Simulation summary

r²SCAN predicts that hexagonal Sn$_3$Y$_5$Ge in P6$_3$/mcm has a volume of 26.8 Å³/atom.